Calculated properties

Au4Ca2Ga4LaSr (C2/m); SOGGA (remark: doubtful: it includes the strain energy of another functional's geometry); alloy formation enthalpy from the P-3m1 parent compounds SrCaAu2Ga2 and LaCaAu2Ga2: 6.130 meV atom⁻¹